{"formula": "Cu₂NiSn(010) surface", "sg": "P2₁/m", "case": "film thickness 8.6 Å", "xc": "DFT-PBEsol", "work function [eV]": 4.68}
{"formula": "Nb₂AsP", "sg": "Imm2", "xc": "RPBE", "density of states within about 0.4 eV of the Fermi level [states/eV per atom]": 0.275}
{"formula": "zircon-type GdVO₄(110) surface", "case": "film thickness 5.1 Å", "xc": "DFT-PBE", "ionization potential [eV]": 7.41}
{"formula": "LiGaO₂(001) surface", "sg": "I4₁/amd", "case": "film thickness 4.3 Å", "xc": "DFT (LDA)", "computed band gap [eV]": 0.84, "measured": "bulk LiGaO2 (orthorhombic, Pna21): band gap 5.6 eV"}
{"formula": "SrHfTe₆", "sg": "Amm2", "case": "sheet, 2-layer", "xc": "LDA+SOC", "remark": "doubtful", "work function [eV]": 4.58}
{"formula": "rock-salt AgCl", "sg": "Fm-3m", "case": "(001) surface, 11.2 Å film", "xc": "HSE06@PBE", "computed smallest direct gap [eV]": 3.763, "measured": "bulk AgCl (Fm-3m): smallest direct gap 5.15 eV (single crystal, direct transition at zone centre)"}
{"formula": "Sb2STe2", "sg": "C2/m", "case": "(010) surface, 6.2 Å film", "xc": "DFT-PBE", "remark": "doubtful: the cells may differ in a second way, such as a distortion that only some of them made, so their differences needn't come from the stated change", "electron affinity [eV]": 4.49}
{"formula": "Ge₃Si₁₃", "sg": "Cm", "case": "neutral H interstitial (Hᵢ), Ge-rich environment, 32 atoms per supercell", "xc": "DFT-PBE", "remark": "doubtful: it includes the strain energy of another functional's geometry", "formation energy [eV]": 1.51}
{"formula": "Mo₃ReS₈", "sg": "Pmm2", "case": "neutral Re on the Mo site (Re_Mo) (site 1 of 3), 24-atom host supercell, chemical potentials taken from the elemental phases", "xc": "SevenNet-0 (machine-learned potential)", "remark": "doubtful: it includes the strain energy of another functional's geometry", "formation energy [eV]": 1.18}
{"formula": "Zn₂NCl", "sg": "R3m", "case": "sheet, 1-layer slab", "xc": "DFT (LDA)", "remark": "doubtful: it includes the strain energy of another functional's geometry", "formation energy [eV per atom]": -0.42}
{"formula": "rock-salt HfN(001) surface", "sg": "Fm3̄m", "case": "film thickness 11.2 Å", "xc": "DFT-PBEsol", "surface energy [J/m²]": 1.75}
{"formula": "InGa₃As₄", "sg": "Cm", "xc": "PET-MAD-S 1.6 (machine-learned potential)", "formation energy [eV per atom]": -0.40}
{"formula": "4H(b)-TaSe₂", "xc": "DFT (LDA)", "remark": "doubtful: it includes the strain energy of another functional's geometry", "formation energy [eV per atom]": -0.84}
{"formula": "Mg3ZnS4", "sg": "Cmmm", "xc": "DFT-PBEsol", "remark": "doubtful", "hole mass (harmonic mean over directions) [m_e]": 0.720}
{"formula": "PtPd₃Ni₂Si₃", "sg": "Amm2", "xc": "MACE-MPA-0 (machine-learned potential)", "formation energy [eV per atom]": -0.65}
{"formula": "ZrVS₂Se₂", "sg": "Pm", "case": "sheet, 2-layer", "xc": "PBE+D3(BJ)", "remark": "doubtful", "work function [eV]": 5.41}